Computed values

LC-ωPBE-D3(BJ)/SMD//B3LYP-D4 run on Si–O bond cleavage by aqueous F⁻ in the low-k organosilicate cluster model Si(OSiH₃)(CH₃)₂-OSiH₃, 3 further explicit waters, etchant at 1 mol/L, direct path with no adduct (remark: this method missed its lab check) finished: Gibbs energy of the reactant complex relative to the separated reactants (25 °C) = 41.1 kJ/mol, Gibbs energy of the transition state relative to the separated reactants (Si-F forms and Si-O breaks, 25 °C) = 127.7 kJ/mol, Gibbs energy of the product complex relative to the separated reactants (25 °C) = 63.6 kJ/mol
ωB97M-V/SMD//B3LYP-D4 with 12 explicit outer waters run on substitution of NH₃ for H₂O in aqueous [Mn(NH₃)₃(H₂O)₃]²⁺ to form [Mn(NH₃)₄(H₂O)₂]²⁺ (remark: this method missed its lab check; the method's mean absolute error on like measurements is 1.8 log units) finished: log10 of the binding constant at 25 °C = 2.0, standard Gibbs energy of reaction at 25 °C = -11.6 kJ/mol
rev-vdW-DF2//r2SCAN+rVV10 run on a-Si₃N₄ with 4.3 NH₂/nm² and 4.3 NH/nm², reaction [C2H2N3]* + Hf(NMe2)4 → NMe2* + [C2H2N3]Hf(NMe2)3 (Hf(NMe2)4 = tetrakis(dimethylamido)hafnium) at a full inhibitor layer of 1,2,4-triazole (bound by triazole + NH2* → C2H2N3* + NH3; 3.4 per nm²), 1.16 nm² cell (remark: not checked against measurements; its edge-sharing tetrahedra may be unusually reactive; one patch of a glass that a learned potential made; the slab has a lower form) finished: transition-state energy (relative to the separated reactants) = 0.81 eV, activation barrier (from the adsorbed state) = 1.82 eV, reaction energy (from the separated reactants to the adsorbed products) = -1.69 eV, reaction energy (from the separated reactants to the separated products) = -0.86 eV
PBEsol ΔSCF on r2SCAN+rVV10 geometries run on clean W(110), C atom (in C5H5; bonded to H and 2 C, and to 2 W of the surface) of the adsorbed product of the step RuCp2 → Ru(C5H5)* + C5H5*, coverage 0.88 per nm² (remark: its lab check passed, but had no case like this; the product may have lower forms) finished: core-level C 1s binding energy (from the Fermi level, calibrated to one measured line) = 284.41 eV
ωB97X-D3(BJ) run on gaseous GeH2(NHMe2)⁺, doublet, cation of: (dimethylamine)dihydridogermanium finished: Hirshfeld charge on the Ge atom = 0.44 e, Hirshfeld charge on each lone H on the central Ge = -0.01 e, Hirshfeld charge on the dimethylamine ligand = 0.57 e, Hirshfeld spin population on the Ge atom = 0.78, Hirshfeld spin population on each lone H on the central Ge = 0.07, Hirshfeld spin population on the dimethylamine ligand = 0.08
PBEsol (partly with r2SCAN force constants) + T-matrix and Boltzmann transport run on monoclinic Ga₂O₃, C_O, threefold (two tetrahedral Ga neighbors) O site, charge +4, C relaxed off the site, like an interstitial beside a vacancy, no free-carrier scattering, averaged over directions (remark: the same calculation in r2SCAN missed its lab check on dopants that give free carriers; the defect's scattering is probably a little low; rough, as an atom is too loosely held to be harmonic) finished: lattice thermal conductivity at 300 K (1e17 defects/cm³) = 16.9 W/(m K), lattice thermal conductivity at 300 K (1e18 defects/cm³) = 16.6 W/(m K), lattice thermal conductivity at 300 K (1e19 defects/cm³) = 14.5 W/(m K), lattice thermal conductivity at 300 K (1e20 defects/cm³) = 8.17 W/(m K), lattice thermal conductivity at 300 K (1e21 defects/cm³) = 3.28 W/(m K)
rev-vdW-DF2//r2SCAN+rVV10 run on TaCl5 adsorbed on Si0.5Ge0.5(100)-(2×1), with one Cl on each dimer atom, coverage 0.82 per nm², intact (remark: not checked against measurements; one random arrangement of the alloy) finished: adsorption energy (negative if bound) = -0.38 eV
transition-state theory on HSE06-D3(BJ)//r2SCAN+rVV10 run on a-HfO₂ (6.7 OH/nm²), reaction Hf(NMe2)4 → HfC8H24N4(H)* (in which the surface's O-H bond parts, with what it took from the surface in brackets; Hf(NMe2)4 = tetrakis(dimethylamido)hafnium) at a full inhibitor layer of aniline (bound by aniline + OH* → C6H6N* + H2O; 4.2 per nm²), less one molecule per cell,, 1.19 nm² cell, gas at 10 Pa (remark: not checked against measurements; from a constrained structure, not a true saddle; one patch of a glass that a learned potential made; with estimated vibrations) finished: Arrhenius activation energy of the reaction from the adsorbed state (250 °C) = 0.18 eV, log10 of the rate constant of the reaction from the adsorbed state in s⁻¹ (250 °C) = 8.1, log10 of the reverse rate constant in s⁻¹ (250 °C) = 12.4, log10 of the forward rate per site in s⁻¹, ignoring the reverse reaction (250 °C) = 1.7
RPBE run on single manganese atom on the ruthenium (0001) surface covered by a full monolayer of hydrogen at fcc hollow sites (remark: the same calculation in r2SCAN+rVV10 missed its lab check on metal adatoms) finished: adsorption energy from the free atom (negative if bound) = -2.037 eV
DFT (PBEsol) run on Cu (Fm-3m), Bi on Cu's site at the 1/2⟨110⟩ edge dislocation, Burgers vector 1/2⟨110⟩, line along ⟨112⟩, glide plane (111), one defect per 8.7 Å of line finished: distance from Bi to its nearest atom (at the core) = 2.62 Å, Löwdin charge of Bi (at the core) = -0.73 e, distance of its best site from the core's centre = 4.2 Å, excess Voronoi volume of its best site in the clean core = 5.8 %
LDA on r2SCAN+rVV10 geometries run on short-circuited Mo(110)/Hf₀.₅Zr₀.₅O₂(001)/Mo(110) capacitor with a polar Pca2_1 film, 8 cation planes thick, ordered alloy, bcc Mo strained to fit the film, abrupt single-domain model, polarization counted from cubic fluorite, polarized from bottom to top, with one O vacancy between cation planes 4 and 5 from the bottom, on a site that is threefold in the bulk, one per 79 Å², neutral cell (remark: not checked against measurements) finished: vacancy formation energy (relative to O2 at 0 K, uncorrected) = 6.74 eV
ωB97M-V//ωB97X-D3(BJ) run on electron-impact ion-pair formation from gas-phase SbHBr giving SbH⁺ and Br⁻ (remark: not checked against measurements) finished: thermochemical threshold energy at 0 K = 7.91 eV